First-principles data

When orthorhombic BaSrP2O7 (space group Pnma) is calculated with r2SCAN, the band gap pressure coefficient is 58.1 meV/GPa, the calculated volume deformation potential of the band gap a$_V$ is -3.56 eV, the calculated direct band gap deformation potential ∂E$_g$,dir/∂ln V is -3.56 eV and the K is 61.2 GPa.

When CaFeSi$_2$O$_6$ hedenbergite is calculated with r2SCAN+U, the band gap pressure coefficient is 9.5 meV/GPa, the calculated volume deformation potential of the band gap a$_V$ is -1.07 eV, the calculated direct band gap deformation potential ∂E$_g$,dir/∂ln V is -0.99 eV, the relative change in magnetic moment per unit volumetric strain, (dM/M)/(dV/V) is 0.02 and the K is 112 GPa. In the lab, it shows a bulk modulus of 117 GPa (hedenbergite, single crystal, 298 K, X-ray diffraction).

We ran r2SCAN+rVV10 on C$_8$H$_{20}$N$_2$O$_4$ (space group P$\bar{1}$, No. 2) and found that its band gap pressure coefficient is -29.9 meV/GPa, its calculated volume deformation potential of the band gap a$_V$ is 0.41 eV, its calculated direct band gap deformation potential ∂E$_g$,dir/∂ln V is 0.39 eV and its K is 13.6 GPa.

When YSc$_2$In$_3$Se$_6$ (space group C2/m, No. 12) is calculated with r2SCAN+rVV10, the band gap pressure coefficient is -121 meV/GPa, the calculated volume deformation potential of the band gap a$_V$ is 5.54 eV, the calculated direct band gap deformation potential ∂E$_g$,dir/∂ln V is 2.30 eV and the K is 45.8 GPa.

We ran r2SCAN+U on Mn2SnF8 (space group C2/m) and found that its band gap pressure coefficient is 6.2 meV/GPa, its calculated volume deformation potential of the band gap a$_V$ is -0.32 eV, its calculated direct band gap deformation potential ∂E$_g$,dir/∂ln V is -0.36 eV, its relative change in magnetic moment per unit volumetric strain, (dM/M)/(dV/V) is 0.01 and its K is 50.7 GPa.

We ran r2SCAN+rVV10 on BaYAlSe$_4$ (space group P2$_1$/m, No. 11) and found that its band gap pressure coefficient is -58.9 meV/GPa, its calculated volume deformation potential of the band gap a$_V$ is 2.29 eV, its calculated direct band gap deformation potential ∂E$_g$,dir/∂ln V is 0.67 eV and its K is 39.0 GPa.

We ran r2SCAN+rVV10 on C$_{12}$H$_8$CuN$_4$O$_2$ (space group P2$_1$, No. 4) and found that its band gap pressure coefficient is -108 meV/GPa, its calculated volume deformation potential of the band gap a$_V$ is 1.48 eV, its calculated direct band gap deformation potential ∂E$_g$,dir/∂ln V is 1.47 eV and its K is 13.7 GPa.

When HfZr$_2$Ni$_4$Bi$_4$ (space group I$\bar{4}$2m, No. 121) is calculated with r2SCAN, the band gap pressure coefficient is 16.4 meV/GPa, the calculated volume deformation potential of the band gap a$_V$ is -1.73 eV and the K is 105 GPa.